Simulation summary

At the r2SCAN+rVV10 level, HfS2 (P-3m1) with 1.04% As substitution for S (3.1×10²⁰ cm⁻³) (bulk layered crystal, periodic array of neutral dopants, at the undoped r2SCAN+rVV10 lattice, site symmetry 3m) (remark: not checked against measurements) shows a mean NN distance dNN of As of 2.660 Å, a displacement of the As atom from its ideal lattice site of 0.17 Å, a supercell magnetic moment per dopant atom of 1 μ_B and an avg. NN bond length of the replaced host atom (undoped) of 2.539 Å.